Calculated properties

When the gas-phase dissociative ionization e⁻ + Ru(MeCp)H → RuH + MeCp⁺ + 2 e⁻ is calculated with PBE0-D3(BJ)//ωB97X-D3(BJ) (remark: not checked against measurements; a ground state's spin is unsure), the thermochemical threshold Eth(0 K) is 11.48 eV.
When the gas-phase dissociative ionization e⁻ + allyl → CH2=C=CH2⁺ + H + 2 e⁻ (parent molecule: allyl radical) is calculated with CCSD(T)//ωB97X-D3(BJ) (remark: not checked against measurements), the thermochemical threshold Eth(0 K) is 12.06 eV.
We ran r2SCAN+rVV10 + SOC on H adatom on a freestanding 1T-phase ZrSe₂ monolayer (remark: a shallow level, mostly set by the cell's size; depends on the cell's size; such values missed their lab check) and found that its (+1/0) charge transition level above the VBM is 0.51 eV, its (+1/0) charge transition level below the CBM is 0.18 eV and its vacuum-aligned ε(+1/0) is -5.32 eV.
We ran r2SCAN+rVV10//rev-vdW-DF2 on O–H bond scission in adsorbed OH on Ir(111) with an O precoverage of 5.8 × 10^14 cm⁻² (slab cell with a surface area of 1.03 nm²) (remark: not checked against measurements) and found that its reaction energy for separately adsorbed reactants and products is 0.08 eV.
When F at a vacancy trap on the Sc sublattice of ScAl in Pm3̄m (F coordinated by 2 Al and 3 Sc, vacancy formation energy included, F from HF releasing H₂, removed Sc referenced to elemental Sc) is calculated with r²SCAN (remark: not checked against measurements), the E_sol (no ZPE) is 0.61 eV and the zero-point-corrected energy of solution ΔE_sol is 0.54 eV.
We ran HISS on a zinc-for-lanthanum substitution in hexagonal lanthanum sesquioxide in P3̄m1 (spin state with total moment 3 μB for defect charge +2 and 2 μB for defect charge +1) (remark: the same atoms are lower as another defect; the spin is unsure; the host also self-traps holes; such barriers missed their lab check, and real ones can be far lower) and found that its classical barrier for hole capture at charge state +1 (configuration-coordinate diagram) is 0.00 eV and its Marcus barrier height for hole trapping at the defect with charge +1 is 0.00 eV.
We ran CCSD(T)//ωB97X-D3(BJ) on IF₆⁻ formation by electron attachment to gas-phase IF₇ with loss of a neutral fluorine atom (remark: not checked against measurements) and found that its thermochemical threshold Eth(0 K) is -3.27 eV.
We ran HSE06 on r2SCAN+rVV10 geometries on monoclinic (P21/c) HfO2 with Ba on 3.12% of the cation sites and compensating vacancies on 1.56% of the O sites (clamped to the polar phase's (001) plane at -2% biaxial strain, in its own lowest orientation, one quasi-random Hf31BaO63 cell) (remark: not checked against measurements) and found that its energy difference from the polar Pca2_1 film, E − E_film(Pca2_1) is -39.7 meV per formula unit.
We ran r2SCAN+rVV10 on a 5-atom gold nucleus on the clean distorted cubic TaN(100) surface (adsorbed without reacting with the surface) (remark: this method missed its lab check; the thin slab's layers came apart, and that gain counts as binding; a larger cell may hold a lower, longer shape; the slab's magnetism may be an artefact; a soft, vacancy-free slab, unlike the real crystal) and found that its energy of the heaped or upright form less the flat-lying form is 0.46 eV.
We ran ωB97M-V//PBE0-D3(BJ) on the gas-phase reaction BiMe2I → BiMe2 + I (remark: not checked against measurements) and found that its bond strength as the dissociation enthalpy at T = 298 K is 208.5 kJ mol⁻¹, its reaction Gibbs energy, ΔrG, at T = 298 K and p = 1 bar is 172 kJ mol⁻¹, its reaction Gibbs energy, ΔrG, at T = 500 K and p = 1 bar is 146 kJ mol⁻¹ and its reaction Gibbs energy, ΔrG, at T = 700 K and p = 1 bar is 121 kJ mol⁻¹.
When decohesion at a (0001) layer of interstitial nitrogen atoms in elemental ruthenium (Ru) in P6₃/mmc (N at the cleaved surface after relaxation, N areal density 3.95 nm⁻², i.e. 1 per 4 in-plane primitive cells, uncharged cell, interlayer spacing 2.13 Å at the cut) is calculated with r²SCAN, the vacuum work function (of the face with N) is 5.3 eV.
We ran r²SCAN on interstitial O in amorphous In-Zn-O with an In/Zn atomic ratio of 2/1 (charge -1, with O bonded to In at 2.14 Å, In at 2.18 Å, In at 2.19 Å, In at 2.41 Å) (remark: a learned potential made the glass; a lower form of another sort isn't counted) and found that its AIM charge q(O) of that atom is -1.16 e.